[r2SCAN+rVV10] Pt ad-cluster of 4 atoms on W(110), lowest form found, unreacted with the surface (remark: this method missed its lab check): −E_form per atom of the adsorbed cluster, relative to isolated adatoms (positive = stable) = 0.14 eV, detachment energy of one atom to an isolated adatom = 0.26 eV, energy per atom above the bulk-metal reference = -0.92 eV, average binding energy per atom of the supported cluster, free-atom reference (positive = bound) = 7.02 eV, E_2 + E_2 − EN (adsorbed clusters, N the total number of atoms) = 0.44 eV
[rev-vdW-DF2] 3-atom Ag cluster on the bare, p(2×2)-reconstructed Si(100) surface with buckled dimers, lowest form found, unreacted with the surface (remark: the same calculation in r2SCAN+rVV10 missed its lab check; may include a change of the surface itself): −E_form per atom of the adsorbed cluster, relative to isolated adatoms (positive = stable) = 0.08 eV, detachment energy of one atom to an isolated adatom = 0.07 eV, energy per atom above the bulk-metal reference = 0.29 eV, average binding energy per atom of the supported cluster, free-atom reference (positive = bound) = 2.47 eV
[r2SCAN+rVV10] TiN(100)-supported Ru_3 cluster (bare support), lowest form found, unreacted with the surface (remark: this method missed its lab check): −E_form per atom of the adsorbed cluster, relative to isolated adatoms (positive = stable) = 0.75 eV, detachment energy of one atom to an isolated adatom = 1.21 eV, energy per atom above the bulk-metal reference = 2.27 eV, average binding energy per atom of the supported cluster, free-atom reference (positive = bound) = 4.40 eV
[PBEsol] adsorbed manganese cluster of 6 atoms on single-layer MoS2, lowest form found, unreacted with the surface (remark: the same calculation in r2SCAN+rVV10 missed its lab check): −E_form per atom of the adsorbed cluster, relative to isolated adatoms (positive = stable) = 1.26 eV, detachment energy of one atom to an isolated adatom = 1.51 eV, average binding energy per atom of the supported cluster, free-atom reference (positive = bound) = 2.64 eV
[PBEsol] a 2-atom Al cluster on Ta(110), lowest form found, unreacted with the surface (remark: the same calculation in r2SCAN+rVV10 missed its lab check): −E_form per atom of the adsorbed cluster, relative to isolated adatoms (positive = stable) = 0.18 eV, detachment energy of one atom to an isolated adatom = 0.36 eV, energy per atom above the bulk-metal reference = -0.26 eV, average binding energy per atom of the supported cluster, free-atom reference (positive = bound) = 4.07 eV
[r2SCAN+rVV10] Mo ad-cluster of 3 atoms on Ag(111), lowest form found, unreacted with the surface (remark: this method missed its lab check): −E_form per atom of the adsorbed cluster, relative to isolated adatoms (positive = stable) = 1.29 eV, detachment energy of one atom to an isolated adatom = 1.73 eV, energy per atom above the bulk-metal reference = 2.76 eV, average binding energy per atom of the supported cluster, free-atom reference (positive = bound) = 3.23 eV
[r2SCAN+rVV10] Pd_3 on clean monoclinic HfO2(-111), lowest form found, unreacted with the surface (remark: this method missed its lab check): −E_form per atom of the adsorbed cluster, relative to isolated adatoms (positive = stable) = 0.40 eV, detachment energy of one atom to an isolated adatom = 0.87 eV, average binding energy per atom of the supported cluster, free-atom reference (positive = bound) = 2.78 eV
[PBEsol] Pd ad-cluster of 5 atoms on Ru(0001), lowest form found, unreacted with the surface (remark: the same calculation in r2SCAN+rVV10 missed its lab check): −E_form per atom of the adsorbed cluster, relative to isolated adatoms (positive = stable) = 0.34 eV, energy per atom above the bulk-metal reference = 0.00 eV, average binding energy per atom of the supported cluster, free-atom reference (positive = bound) = 4.45 eV, E_3 + E_2 − EN (adsorbed clusters, N the total number of atoms) = 0.73 eV